Simulation summary

V_Si near the interface of SiO₂ on the polar faces of 4H-SiC, SiO₂ on Si-face 4H-SiC(0001), interface 1, 3.2 Å deep in the 4H-SiC, site with 4 C neighbours by r²SCAN (remark: one site in one model; the same calculation in HSE06 missed its lab check) => effective correlation energy U for defect charge q = -2 0.67 eV, effective correlation energy U for defect charge q = -3 0.50 eV
an interstitial O2 molecule in amorphous InGaZnO4 (cooled at 270 K/ps), at a site beside a void where it rests at charge 0 as a triplet O2 molecule, with O bonded to no metal, and O bonded to no metal by DD-PBE0 (remark: a learned potential made the glass; not checked against measurements, and a related check on crystals missed; one site in one model) => effective electron–electron correlation energy U 0.75 eV
one N atom replacing one O atom in amorphous In-Zn oxide (In:Zn atomic ratio 1:3), site-averaged value by HSE06 (remark: a learned potential made the glass; not checked against measurements, and a related check on crystals missed; a single hole may be bound too weakly) => effective electron–electron correlation energy U -0.18 eV
regular Hf atom (as a self-trapping site) near the interface of amorphous HfO2 on amorphous SiO2, z = 1.7 Å into a-HfO₂ (z = 0 at interface 1), bonding neighbors: 6 O by r²SCAN (remark: one site in one model; the same calculation in HSE06 missed its lab check) => effective correlation energy U for defect charge q = -1 0.42 eV
substitutional nitrogen impurity (N_O) in amorphous In-Ga-Zn-O of composition In:Ga:Zn = 3:2:1, oxygen position formerly bound to one gallium (2.00 Å) and three indium atoms (2.15, 2.17, 2.23 Å) by HISS (remark: a learned potential made the glass; not checked against measurements, and a related check on crystals missed; a single hole may be bound too weakly; one site in one model) => effective electron–electron correlation energy U 0.11 eV
near-interface V_O in a HfO₂/SiO₂/Si(110) heterostructure, 1.6 Å into the amorphous SiO2 from interface 2, the first interface of SiO2 with HfO2, at a site bonded to 2 Si by r²SCAN (remark: one site in one model; not converged with the cell's size; the same calculation in HSE06 missed its lab check) => effective correlation energy U for defect charge q = +1 -2.59 eV
one N atom replacing one O atom in amorphous Ga-Zn oxide (Ga:Zn atomic ratio 1:5), oxygen position formerly bound to one gallium (1.84 Å) and three zinc atoms (1.96, 2.06, 2.15 Å) by HISS (remark: a learned potential made the glass; not checked against measurements, and a related check on crystals missed; a single hole may be bound too weakly; one site in one model) => effective electron–electron correlation energy U 0.39 eV
one N atom replacing one O atom in amorphous Ga-Zn oxide (Ga:Zn atomic ratio 1:2), at the oxygen site bound to gallium at 1.83 and 1.85 Å and to zinc at 1.99 Å before defect formation by DD-PBE0 (remark: a learned potential made the glass; not checked against measurements, and a related check on crystals missed; a single hole may be bound too weakly; one site in one model) => effective electron–electron correlation energy U 0.06 eV